Calculated properties

WC gives hexagonal Hf₃Sn (No. 194) an electronic density of states near the Fermi level (within about 0.2 eV) of 0.704 states/eV per atom.
r2SCAN+rVV10 gives Zr6CO2 (P-31m) (on the lattice of Ti6CO2) an electronic density of states near the Fermi level (within about 0.2 eV) of 0.760 states/eV per atom.
HSE06 hybrid DFT gives orthorhombic Au₃Ti₂ (No. 63) a formation enthalpy of -0.45 eV atom⁻¹.
HSE06 hybrid DFT gives monoclinic CuNpSe₂ (No. 14) a calculated bandgap of 0.76 eV.
r2SCAN meta-GGA gives monoclinic Al₂As₄In₄PSb (No. 8) a me* of 0.06 m0.
OFR2 predicts that Sc4PAsBi2 (P2/m) (-2% biaxial strain in the (010) plane) has an electronic density of states near the Fermi level (within about 0.2 eV) of 0.228 states/eV per atom, a strain energy Es of 8.888 meV per atom and a mean in-plane stress (negative in compression) of -3.277 GPa.
PET-OMat-S (machine-learned potential) predicts that tetragonal Si₄Ta₅V (No. 83) has a mean atomic volume of 15.5 A^3/atom.
DFT (PBEsol) gives monoclinic NbNi₂PdSi₄ (No. 6) a volumetric mass density of 6.778 g cm⁻³, a mean distance to the closest neighbouring atom of 2.345 Å, a cell parameter a of 5.289 Å, a unit-cell parameter b of 3.609 Å, a unit-cell edge length c of 5.613 Å and a conventional unit cell angle β of 101.2 deg.
r2SCAN+D3(BJ) predicts that monoclinic Al₃BN₂Sb₂ (No. 6) has a mean atomic volume of 16.5 A^3/atom.
MVS gives HfNiGa (P-62m) (-1.5% biaxial strain in the (0001) plane) an electronic density of states near the Fermi level (within about 0.2 eV) of 0.351 states/eV per atom.
DFT (PBEsol) predicts that orthorhombic Se₃SrZr (No. 62) has a mean atomic volume of 24.9 A^3/atom.
DFT (PBEsol) gives K3TaSeTe3 (R3m) a single-crystal elastic constant C11 of 19.64 GPa, a single-crystal elastic constant C12 of 11.44 GPa, a single-crystal elastic constant C13 of 9.99 GPa, a single-crystal elastic constant C33 of 27.31 GPa and a single-crystal elastic constant C44 of 6.15 GPa.
EAM (force field) gives tetragonal Al₂CoFe (No. 123) (P4/mmm configuration, 33% heteroatomic pairs) a mean atomic volume of 13.2 A^3/atom.
r2SCAN meta-GGA predicts that tetragonal HfPd₄Pt₂Zr (No. 123) (under biaxial strain of -1.6% in the (110) plane) has a strain along the (110) plane normal of 1.615 %.
r2SCAN meta-GGA gives monoclinic AlCo₃Ge₂Ti₂W (No. 6) a calculated bandgap of 0.00 eV.
PET-OMAD-S (machine-learned potential) predicts that trigonal Na₂S₂Sr (No. 164) (remark: without LO-TO splitting) has a maximum zone-center phonon frequency (no LO-TO splitting) of 229 cm^-1.
PET-MAD-S 1.6 (machine-learned potential) gives Cs2PdZnBr6 (I4/mmm) a lowest optical phonon frequency at Γ (imaginary shown as negative) of -45.93 cm^-1.
vdW-DF-cx gives cubic CrPt₂Sn (No. 225) (remark: not the ground state) a total magnetic moment per atom of 0.91 Bohr magnetons per atom.
DFT-LDA predicts that Zn2Hg3Te5 (I-4m2) has a mean atomic volume of 31.2 A^3/atom.
r2SCAN meta-GGA gives NiAs-type AuSn (under biaxial strain of +1% in the (0001) plane) an electronic density of states near the Fermi level (within about 0.2 eV) of 0.320 states/eV per atom, a mean Fermi speed of 12.00 10⁵ m/s, a strain energy Es of 2.219 meV per atom and a mean in-plane stress (negative in compression) of 1.527 GPa.
r2SCANh gives stannite-type CdCu₂S₄Sn (+1% uniaxial deformation along [100], cell otherwise fixed) a calculated bandgap of 1.01 eV. In experiments on unstrained CdCu2S4Sn (I-42m), the band gap is 1.41 eV.
PBEsol+U gives CsNiF3 (Pm-3m) a calculated bandgap of 3.82 eV.
r2SCAN meta-GGA predicts that CrPd2 (Cmcm) (remark: not the ground state) has a volumetric mass density of 9.789 g cm⁻³, a mean distance to the closest neighbouring atom of 2.670 Å, a cell parameter a of 3.729 Å, a unit-cell parameter b of 11.89 Å, a unit-cell edge length c of 4.054 Å and a Pd-site bond length averaged over the 12 nearest neighbours of 2.769 Å.
r2SCAN meta-GGA predicts that hexagonal FePbTi (No. 194) (remark: not the ground state) has an electronic density of states near the Fermi level (within about 0.2 eV) of 1.000 states/eV per atom and a spin polarization near the Fermi level of -36.27 %.
MACE-MPA-0 (machine-learned potential) gives orthorhombic Al₆CuNi₂ (No. 71) a Voigt–Reuss–Hill shear modulus of 50.16 GPa, a Young's modulus (Voigt–Reuss–Hill average) of 129.6 GPa, a Poisson's ratio (Voigt–Reuss–Hill average) of 0.292, a longitudinal wave speed cL in a polycrystal of 6.464 km s⁻¹, a vt (polycrystal) of 3.504 km s⁻¹ and a Debye temperature from elastic wave velocities of 467.1 K.
r2SCAN meta-GGA predicts that rhombohedral Al₃Fe₈ (No. 166) (FM ordering) has a formation enthalpy of -0.19 eV atom⁻¹.
DFT (PBEsol) gives orthorhombic CoF₄Sr (No. 63) a formation enthalpy of -2.72 eV atom⁻¹.
PET-OMat-S (machine-learned potential) predicts that Ca2CoNi3P4 (P-4m2) has a single-crystal elastic constant C44 of 71.41 GPa, a Poisson's ratio (Voigt–Reuss–Hill average) of 0.292, a longitudinal wave speed cL in a polycrystal of 6.227 km s⁻¹, a vt (polycrystal) of 3.374 km s⁻¹ and a Debye temperature from elastic wave velocities of 460.1 K.
r2SCAN meta-GGA gives orthorhombic AgO₆PdPt₂ (No. 65) (under biaxial strain of +2.4% in the (001) plane) a mean atomic volume of 12.0 A^3/atom.
DD-r2SCANH gives PbZnTe2 (R3m) (+2% biaxial strain in the (0001) plane, other dimensions held) a calculated lowest direct bandgap of 1.304 eV.
r2SCAN meta-GGA predicts that Cu3IrAl8 (Pm-3m) has a calculated bandgap of 0.00 eV.
rSCAN predicts that tetragonal F₄O₅Pb₃Ti₂ (No. 139) (at 8 GPa) has a calculated bandgap of 2.15 eV.